DFT results

When I41/amd Mo2N(101) on C2/c VS4(11-1) is calculated with r2SCAN+rVV10 with HSE06 band edges (remark: this method failed a lab check: a barrier's change between two metals on one substrate), the n-SBH is 1.05 eV and the p-SBH is 0.51 eV.

We ran r2SCAN meta-GGA on S in place of P at the interface of TiN(001) on InP(001) (1.43×10¹⁴ per cm²) (remark: an idealized interface; this method failed its lab check on Si and Ge) and found that its energy for P-site substitution in the InP interior with respect to the main interfacial site is 1.35 eV, its energy for P-site substitution in the seventh InP atomic plane with respect to the main interfacial site is 1.23 eV, its energy difference (P site in the 3rd atomic plane of InP minus main interface site) is 0.77 eV and its relative energy when substituting for P in the first InP atomic layer (main interface site = 0) is 0.00 eV.

We ran r2SCAN+rVV10 with HSE06 band edges on a film of CaF2-type NiSi2 (110) on orthorhombic AlGaN2 (100) [wurtzite (11-20)] (remark: this method failed a lab check: a barrier's change between two metals on one substrate) and found that its n-SBH is 1.43 eV and its p-SBH is 2.96 eV.

When the cubic CuBr (110)/cubic CdS (110) heterojunction is calculated with r2SCAN+rVV10 with dielectric-dependent hybrid r2SCAN band edges (remark: not checked against measurements), the valence band discontinuity ΔE_v (positive if higher in CuBr) is 1.00 eV and the conduction band discontinuity ΔE_c (positive if higher in CuBr) is 1.07 eV.

When the AlN/AlxGa1−xN (x = 0.8125) heterojunction, strained to Al0.625Ga0.375N (0001) is calculated with HSE06+SOC (remark: this method failed a lab check: barrier for holes), the valence band discontinuity ΔE_v (positive if higher in AlN) is -0.072 eV.

We ran a dielectric-dependent hybrid+SOC on the β-Al1.25In0.25Ga0.5O3/β-Ga2O3 heterojunction, strained to β-Ga2O3 (001) (remark: this method failed a lab check: barrier for holes) and found that its valence band discontinuity ΔE_v (positive if higher in β-Al1.25In0.25Ga0.5O3) is -0.231 eV.

When Pm-3m Pd3Sn(110) on I41/amd HfSiO4(101) is calculated with r2SCAN+rVV10 with HSE06 band edges (remark: this method failed a lab check: a barrier's change between two metals on one substrate), the n-SBH is 4.16 eV and the p-SBH is 3.13 eV.

When I-42d ZnSiAs2(110) on I-42d CuGaSe2(110) is calculated with r2SCAN+rVV10 with dielectric-dependent hybrid r2SCAN band edges (remark: not checked against measurements), the valence band discontinuity ΔE_v (positive if higher in ZnSiAs2) is 0.13 eV and the conduction band discontinuity ΔE_c (positive if higher in ZnSiAs2) is 0.58 eV.

We ran r2SCAN+rVV10 on tetragonal CuAl2 (211)/cubic perovskite RbCaF3 (110) and found that its shortest distance across the interface is 1.78 Å and its interface dipole is 1.34 eV.

We ran r2SCAN+rVV10 on bct In (110)/tetragonal AuI (001) and found that its shortest distance across the interface is 3.54 Å and its interface dipole is 0.05 eV.

When an a-Zr0.8Hf0.2O1.45N0.36/SiGe gate stack is calculated with r2SCAN meta-GGA (remark: a learned potential made the glass; this method failed its lab check), the gate dielectric density is 6.052 g/cm3 and the ε_inf (insulator) is 5.004.

When HfRh3 on GaP(001) is calculated with r2SCAN meta-GGA, the interface energy E_int is 0.09 J/m^2.

When a VH2/InP (110) stack is calculated with r2SCAN meta-GGA, the interface energy E_int is 1.12 J/m^2.

We ran r2SCAN meta-GGA on a Cr/AlGaN2 (10-10) stack and found that its interface energy E_int is 2.75 J/m^2.

We ran r2SCAN+rVV10 with HSE06 band edges on a bilayer with GaSe on top of CdPSe3 (remark: this method failed a lab check: barrier for holes) and found that its valence band discontinuity ΔE_v (positive if higher in CdPSe3) is 0.116 eV.

When tetragonal TaO2 (110)/cubic NbC (100) is calculated with r2SCAN+rVV10, the ideal work of separation (W_sep) is 1.21 J/m^2, the shortest distance across the interface is 2.10 Å and the contact potential V_c is 0.14 eV.